Computed values

TiGeSi (Fdd2), (100) surface, slab thickness = 6.2 Å by PW91 (remark: doubtful: it includes the strain energy of another functional's geometry) -> surface energy per unit area 1.73 J/m²
CaN₂ (I4/mmm), B on the N site (B_{N}), sublattice concentration 1/16 by DFT-PBEsol -> substitutional energy 0.29 eV
InGaSb2 (Cm), neutral Ga vacancy, 36-atom cell by DFT-PBEsol -> mean density of states in a window of roughly ±0.4 eV centred on EF 0.385 states/eV per atom
BiSbSe2Te (R3m), sheet, 1 layer by HSE06@PBE -> E_vac − E_VBM 5.83 eV